DFT results

SrIrIO6 in P312
functional: r²SCAN
Vzz at the Ir nucleus: 3.09 ×10²¹ V/m²
EFG asymmetry parameter η at the Ir site: 0.00

PtCu4Ga in P-3m1
functional: r²SCAN
Vzz at the Pt nucleus: -0.98 ×10²¹ V/m²
EFG asymmetry parameter η at the Pt site: 0.00